Hf(OtBu)4 adsorbed on 4H-SiC(0001), with one OH on each top Si atom, molecular adsorption, coverage 0.56 nm⁻²; r²SCAN+rVV10 (remark: not checked against measurements; an idealized termination); adsorption energy (negative if bound): -0.88 eV
Si2Cl6* on Si/Ti-terminated Ti5Si3(0001); RPBE//rev-vdW-DF2 (remark: the same calculation in rev-vdW-DF2 missed its lab check; the program warned about an electronic state; some starts fell apart, so it may be short-lived); adsorption energy (negative if bound): 0.40 eV; formation energy (against HCl(g), SiH4(g) and H2(g)): -3.62 eV
Nb(NMe2)5 adsorbed on hydroxylated α-Al2O3(0001), with 15.3 bridging OH per nm², molecular adsorption, coverage 0.73 nm⁻²; RPBE-D3//r²SCAN+rVV10 (remark: not checked against measurements); adsorption energy (negative if bound): -0.94 eV
SiH2I2 adsorbed on the β-Si3N4(0001) surface bearing 6.0 F and 6.0 NH groups per nm², molecular adsorption, coverage 0.67 nm⁻²; RPBE-D3//r²SCAN+rVV10 (remark: not checked against measurements); adsorption energy (negative if bound): -0.44 eV
SiMe3Cl adsorbed on amorphous HfO2 with 6.7 F per nm², molecular adsorption, coverage 0.84 nm⁻²; RPBE-D3//r²SCAN+rVV10 (remark: not checked against measurements; one small patch, and a learned potential made the glass; the surface is metastable, as it has a lower form); adsorption energy (negative if bound): -0.87 eV
SiH3(NiPr2) at the CH3-terminated Si(111) surface, one CH3 per topmost Si, molecular adsorption, coverage 0.87 nm⁻²; RPBE-D3//r²SCAN+rVV10 (remark: not checked against measurements); adsorption energy (negative if bound): -0.40 eV
NH3 adsorbate on the silicon-terminated (112) face of tetragonal-phase MoSi2; optB88-vdW//rev-vdW-DF2 (remark: the same calculation in rev-vdW-DF2 missed its lab check); adsorption energy (negative if bound): -0.91 eV
cyclo[CH(SiI3)CHCHCHCH]/TiSi(210) (Si termination, b < c < a); r²SCAN+rVV10//rev-vdW-DF2 (remark: the same calculation in rev-vdW-DF2 missed its lab check); adsorption energy (negative if bound): -2.06 eV; formation energy (against HI(g), SiH4(g), CH4(g) and H2(g)): 2.44 eV
SiH3/α-cristobalite SiO2(101), surface groups: 2.4 OSiMe3 nm⁻² + 2.4 OH nm⁻², molecular adsorption, coverage 0.61 nm⁻²; ωB97M-V//r²SCAN+rVV10 (remark: not checked against measurements; distant slab atoms move, so it may depend on the cell's size; one of several forms of this termination; at best metastable, as a reacted form is lower in r2SCAN+rVV10); adsorption energy (negative if bound): -0.23 eV
SiMe3(OEt) adsorbed on bare Cu(111), molecular adsorption, coverage 0.67 nm⁻²; r²SCAN+rVV10 (remark: this method missed its lab check); adsorption energy (negative if bound): -0.81 eV
AlMeCl2 adsorbed on bare cubic TaN(100), distorted, molecular adsorption, coverage 0.65 nm⁻²; vdW-DF2 (remark: the same calculation in r2SCAN+rVV10 missed its lab check; the thin slab distorts; counts from the monomer, though the vapour can be largely dimers; the surface is metastable, as it has a lower form); adsorption energy (negative if bound): -2.46 eV
NEt3 adsorbed on bare RuO2(110), molecular adsorption, coverage 0.85 nm⁻²; vdW-DF2 (remark: the same calculation in r2SCAN+rVV10 missed its lab check); adsorption energy (negative if bound): -1.34 eV
GeH4 on Cl-terminated Si0.5Ge0.5(100)-(2×1), with one Cl per dimer atom, molecular adsorption, coverage 0.82 nm⁻²; HSE06-D3//r²SCAN+rVV10 (remark: not checked against measurements; one random arrangement of the alloy); adsorption energy (negative if bound): -0.18 eV
O2 adsorbate on the clean (111) surface of rhodium, molecular adsorption, coverage 1.01 nm⁻²; vdW-DF2 (remark: the same calculation in r2SCAN+rVV10 missed its lab check); adsorption energy (negative if bound): -1.51 eV
AlMe2Cl adsorbed on AlN(10-10), with one F on each top Al and one H on each top N, molecular adsorption, coverage 1.08 nm⁻²; ωB97M-V//r²SCAN+rVV10 (remark: not checked against measurements; counts from the monomer, though the vapour can be largely dimers); adsorption energy (negative if bound): -1.19 eV
AlH3 adsorbate on Co(0001); r²SCAN+rVV10//rev-vdW-DF2 (remark: the same calculation in rev-vdW-DF2 missed its lab check; some starts fell apart, so it may be short-lived); adsorption energy (negative if bound): -2.56 eV; formation energy (against Al(s) and H2(g)): -1.01 eV